Simulation summary

* ordered PbSe$_{0.5}$Te$_{0.5}$ in P3m1, under 0.5 GPa: PET-MAD-S 1.6 (machine-learned potential) (remark: without LO-TO splitting) top optical phonon 144 cm⁻¹
* K$_4$Na$_2$Li$_2$Te$_3$Se in Fmm2: optB88-vdW volume 30.9 Å³ per atom